Simulation summary

| crystal | symmetry | system | functional | result |
|---|---|---|---|---|
| La2Ir3RhGe4 | P-4m2, no. 115 | at 5 GPa | PET-OMat-S (machine-learned potential) | V/N 18.4 Å3/atom |
| SrCu2CdSb2 | P-3m1, no. 164 | - | DFT-LDA | V/N 21.3 Å3/atom |
| NbTi3P2 | I4mm, no. 107 | - | optB88-vdW | calculated bandgap energy 0.00 eV |
| Ti4N5 | C2/m, no. 12 | - | MACE-MPA-0 (machine-learned potential) | V/N 10.5 Å3/atom |
| RuNiSi | P4/nmm, no. 129 | on the lattice of PtNiSi | r²SCAN | mean nearest-neighbour (NN) spacing 2.351 Å; ⟨dNN⟩ (Ru site, 13-fold coordination) 2.774 Å |
| stillwellite-type PbBPO5 | - | - | HSE | calculated lowest direct bandgap 6.192 eV; median of the energy distribution of optical transitions 11.63 eV |
| TiPt7 | I4/mmm, no. 139 | - | v2-sregTM | electronic density of states near the Fermi level (within about 0.2 eV) 0.916 states/eV per atom |
| Pt4Te | P-421c | on the lattice of Pt4Se | r²SCAN | mean nearest-neighbour (NN) spacing 2.589 Å; ⟨dNN⟩ (Te site, 8-fold coordination) 2.592 Å |